GaZn3RbS5 (C2/c), P-for-S substitution | the study of a defect (r2SCAN, along one configuration coordinate) | full width at half maximum of the defect emission at 300 K 0.36 eV | total Huang-Rhys (HR) factor of the defect centre 11.2